Calculated properties

Q: What does rev-vdW-DF2//r²SCAN+rVV10 give for bis(ethylcyclopentadienyl)ruthenium adsorbed on a-Si$_3$N$_4$ slab terminated by NH$_2$ (4.3 nm⁻²) and NH (4.3 nm⁻²) (1.16 nm² supercell) (remark: not checked against measurements; crowded by its periodic images; one patch of a glass that a learned potential made; the slab has a lower form)?
A: The ΔE$_{ads}$ for the molecularly adsorbed state (negative = stable) is -0.80 eV.

Q: What does r²SCAN+rVV10 give for Mo(CO)6 adsorbed on a full inhibitor layer of butyl(dimethylamino)dimethylsilane (bound by SiMe2(nBu)(NMe2) → SiC8H20N* + ½ H2; 2.0 per nm²) on clean (110) surface of tungsten (1.48 nm² supercell) (remark: not checked against measurements; it binds more strongly between the inhibitors)?
A: The ΔE$_{ads}$ for the molecularly adsorbed state (negative = stable) is -0.57 eV.

Task: estimate the rev-vdW-DF2//r²SCAN+rVV10 result for (1-ethyl-1,4-cyclohexadiene)(ethylbenzene)ruthenium adsorbed on a full inhibitor layer of acetic acid (bound by AcOH + OH* → C2H3O2* + H2O; 3.4 per nm²) on amorphous SiO2 with 4.1 OH per nm² (1.45 nm² cell) (remark: not checked against measurements; one patch of a glass that a learned potential made; the slab has a lower form).
Answer: ΔE$_{ads}$ for the molecularly adsorbed state (negative = stable) -0.71 eV

Q: What does r²SCAN+rVV10 give for HfCl4 adsorbed on a full inhibitor layer of iodoethane (bound by EtI → C2H5* + I*; 2.7 per nm²), less one molecule per cell, on clean (111) surface of copper (1.48 nm² supercell) (remark: not checked against measurements)?
A: The ΔE$_{ads}$ for the molecularly adsorbed state (negative = stable) is -1.37 eV.